non-crystalline In–Ga–Zn oxide with [In]:[Ga]:[Zn] = 3:1:1, O atom (bonded to 3 In and 1 Ga at 1.91 to 2.46 Å), defect-free, quenched sample 5 by r2SCAN (remark: such values missed their lab check; a learned potential made the glass) → C_Q(¹⁷O) 3.65 MHz, η (EFG) 0.58